Computed values

Calculations on HfMnAl5 [P4/mmm] with r²SCAN yield a reflectance (450 nm) of 50 %, a reflectance (550 nm) of 54 %, a reflectance (633 nm) of 58 % and a reflectance (650 nm) of 59 %.
Calculations on Sc3IrSi3 [#12] with r²SCAN yield a reflectance (450 nm) of 45 %, a reflectance (550 nm) of 42 %, a reflectance (633 nm) of 43 % and a reflectance (650 nm) of 43 %.
With r²SCAN, we obtain for La3Pt2Ga4 [C2/m] a reflectance (450 nm) of 48 %, a reflectance (550 nm) of 51 %, a reflectance (633 nm) of 57 % and a reflectance (650 nm) of 58 %.
With r²SCAN, we obtain for Sc3Pt3Zn2 [#193] a reflectance (450 nm) of 43 %, a reflectance (550 nm) of 55 %, a reflectance (633 nm) of 60 % and a reflectance (650 nm) of 62 %.
Calculations on BaSr2Ag9 [#166] with r²SCAN yield a reflectance (450 nm) of 66 %, a reflectance (550 nm) of 73 %, a reflectance (633 nm) of 77 % and a reflectance (650 nm) of 77 %.
With r²SCAN, we obtain for PtAgZn6 [#187] a reflectance (450 nm) of 58 %, a reflectance (550 nm) of 45 %, a reflectance (633 nm) of 77 % and a reflectance (650 nm) of 81 %.
Calculations on Co4Ni3 [Immm] with r²SCAN yield a reflectance (450 nm) of 65 %, a reflectance (550 nm) of 61 %, a reflectance (633 nm) of 63 % and a reflectance (650 nm) of 65 %.
With r²SCAN, we obtain for YbCo6Ge6 [#191] a reflectance (450 nm) of 45 %, a reflectance (550 nm) of 46 %, a reflectance (633 nm) of 49 % and a reflectance (650 nm) of 50 %.
With r²SCAN, we obtain for TiVGeC [#164] a reflectance (450 nm) of 46 %, a reflectance (550 nm) of 46 %, a reflectance (633 nm) of 49 % and a reflectance (650 nm) of 50 %.
Calculations on Sc2NiIn [#123] with r²SCAN yield a reflectance (450 nm) of 45 %, a reflectance (550 nm) of 44 %, a reflectance (633 nm) of 41 % and a reflectance (650 nm) of 41 %.
Calculations on CaAu2 [#74] with r²SCAN yield a reflectance (450 nm) of 53 %, a reflectance (550 nm) of 55 %, a reflectance (633 nm) of 48 % and a reflectance (650 nm) of 47 %.
Calculations on D024 HfPt3 [P63/mmc] with r²SCAN yield a reflectance (450 nm) of 54 %, a reflectance (550 nm) of 53 %, a reflectance (633 nm) of 56 % and a reflectance (650 nm) of 55 %.
With r²SCAN, we obtain for BaNi6As2 [#123] a reflectance (450 nm) of 45 %, a reflectance (550 nm) of 55 %, a reflectance (633 nm) of 61 % and a reflectance (650 nm) of 61 %.
Calculations on CaIrN [#131] with r²SCAN yield a reflectance (450 nm) of 53 %, a reflectance (550 nm) of 35 %, a reflectance (633 nm) of 59 % and a reflectance (650 nm) of 61 %.
With r²SCAN, we obtain for AgCu2O4 [#88] a reflectance (450 nm) of 55 %, a reflectance (550 nm) of 43 %, a reflectance (633 nm) of 38 % and a reflectance (650 nm) of 37 %.
With r²SCAN, we obtain for Ba2PtAg3Sn4 [#115] a reflectance (450 nm) of 44 %, a reflectance (550 nm) of 42 %, a reflectance (633 nm) of 58 % and a reflectance (650 nm) of 59 %.